Simulation summary

## outward diffusion of O at the Si-terminated C49-TiSi2(021) surface, axes a < c < b, the most weakly bound atom of an adsorbed layer of 9.8 O atoms/nm² (8 per cell), with the others left on the surface, from its most stable site 2.37 to 4.73 Å deep to that up to 2.37 Å deep
r2SCAN+rVV10 on rescaled rev-vdW-DF2 geometries results
remark: not checked against measurements; the real surface would probably be partly covered by its own adatoms; the layer reconstructs the surface, and other reconstructions may be lower; a whole plane shifted sideways, so it may depend on the slab's size; not the effective barrier, as the route passes a lower minimum that would trap the atom
saddle-point energy relative to the initial site, ZPE not included: 0.07 eV

## F diffusion toward the bulk at the Mo/Si-terminated (110) face of MoSi2 in its tetragonal form, the most weakly bound atom of an adsorbed layer of 9.3 F atoms/nm² (5 per cell), with the others left on the surface, from its most stable site on the surface to that 2.15 to 4.3 Å deep
RPBE on rescaled rev-vdW-DF2 geometries results
remark: not checked against measurements; metastable, as a structure with a displaced host atom lies lower; a lower route may have been missed; the saddle leads to a state with another adatom moved; not the effective barrier, as the route passes a lower minimum that would trap the atom
saddle-point energy relative to the initial site, ZPE not included: 4.76 eV

## Cl migration toward the Co/Si-terminated (110) face of CoSi2 from just beneath it, Cl areal density 1.2 nm⁻², from the energetically preferred site 2.15–4.3 Å below the surface to that in the top 2.15 Å
RPBE on rescaled rev-vdW-DF2 geometries results
remark: not checked against measurements; metastable, as a structure with a displaced host atom lies over 1 eV lower; a lower route may have been missed; the saddle leads to a state with a displaced host atom; not the effective barrier, as the route passes a lower minimum that would trap the atom
saddle-point energy relative to the initial site, ZPE not included: 0.54 eV

## S penetration into Al3Sc(111) (Al/Sc termination), 1.1 S atoms/nm², from the lowest-energy site within 2.15 Å below the surface to the lowest-energy site at a depth of 2.15–4.3 Å
BEEF-vdW on rescaled rev-vdW-DF2 geometries results
remark: not checked against measurements; metastable, as a structure with a displaced host atom lies over 1 eV lower; the saddle leads to a state with a displaced host atom; not the effective barrier, as the route passes a lower minimum that would trap the atom
saddle-point energy relative to the initial site, ZPE not included: 1.25 eV

## oxygen in-diffusion at the Ni-terminated δ-Ni2Si(100) surface, b<a<c axes, O at 1.9 atoms per nm², from the minimum-energy site in the 0–2.15 Å depth range to the minimum-energy site in the 2.15–4.3 Å depth range
RPBE on rescaled rev-vdW-DF2 geometries results
remark: not checked against measurements; a whole plane shifted sideways, so it may depend on the slab's size; a lower route may have been missed; not the effective barrier, as the route passes a lower minimum that would trap the atom
saddle-point energy relative to the initial site, ZPE not included: 1.39 eV

## outward O diffusion at Cu(100), O overlayer of areal density 5.1 nm⁻² (3 atoms per cell), most weakly held atom rising from its optimal site 2.15 to 4.3 Å beneath the surface to its optimal site no more than 2.15 Å beneath it, remainder left adsorbed
BEEF-vdW on rescaled rev-vdW-DF2 geometries results
remark: not checked against measurements; not the effective barrier, as the route passes a lower minimum that would trap the atom
saddle-point energy relative to the initial site, ZPE not included: 0.24 eV

## inward migration of carbon at the stepped (10-15) surface of ruthenium, 1.0 C atoms/nm², from the lowest-energy site within 2.15 Å below the surface to the lowest-energy site at a depth of 2.15–4.3 Å
rev-vdW-DF2 results
remark: not checked against measurements; not the effective barrier, as the route passes a lower minimum that would trap the atom
saddle-point energy relative to the initial site, ZPE not included: 2.35 eV

## outward diffusion of P at the Al-terminated γ-TiAl(110) surface, indices of the four-atom cell, 1.5 P atoms/nm², from its most stable site up to 2.15 Å deep to that on the surface
RPBE on rescaled rev-vdW-DF2 geometries results
remark: not checked against measurements; the saddle leads to a state with a displaced host atom; not the effective barrier, as the route passes a lower minimum that would trap the atom
saddle-point energy relative to the initial site, ZPE not included: 0.41 eV

## N penetration into NiSi(010) (Ni/Si termination), axis order b < a < c, weakest-bound atom of the adsorbed N layer, 10.4 nm⁻² or 6 per cell, with the others on the surface, most stable site (depth ≤ 2.15 Å) to most stable site (depth 2.15–4.3 Å)
BEEF-vdW on rescaled rev-vdW-DF2 geometries results
remark: not checked against measurements; a host atom moved far off its site; metastable, as a structure with a displaced host atom lies lower; a whole plane shifted sideways, so it may depend on the slab's size; not the effective barrier, as the route passes a lower minimum that would trap the atom
saddle-point energy relative to the initial site, ZPE not included: 1.65 eV

## diffusion of subsurface O toward the Si-terminated NbSi2(10-12) surface, O areal density 1.0 nm⁻², from the energetically preferred site 2.15–4.3 Å below the surface to that in the top 2.15 Å
rev-vdW-DF2 results
remark: not checked against measurements; a lower route may have been missed; not the effective barrier, as the route passes a lower minimum that would trap the atom
saddle-point energy relative to the initial site, ZPE not included: 0.65 eV

## near-surface Si migration away from the bulk at Al-terminated θ-CuAl2(001), 1.4 Si·nm⁻², most stable 2.15–5 Å subsurface site → most stable surface site
rev-vdW-DF2 results
remark: not checked against measurements; metastable, as a structure with a displaced host atom lies lower; a lower minimum on the inner side makes the barrier from there higher; the saddle leads to a state with a displaced host atom; not the effective barrier, as the route passes a lower minimum that would trap the atom
saddle-point energy relative to the initial site, ZPE not included: 0.17 eV

## outward F diffusion at Rh(100), F overlayer of areal density 10.4 nm⁻² (6 atoms per cell), most weakly held atom rising from its optimal site 2.15 to 4.3 Å beneath the surface to its optimal site no more than 2.15 Å beneath it, remainder left adsorbed
RPBE on rescaled rev-vdW-DF2 geometries results
remark: not checked against measurements; the saddle leads to a state with a displaced host atom; the saddle leads to a state with another adatom moved; not the effective barrier, as the route passes a lower minimum that would trap the atom
saddle-point energy relative to the initial site, ZPE not included: 0.39 eV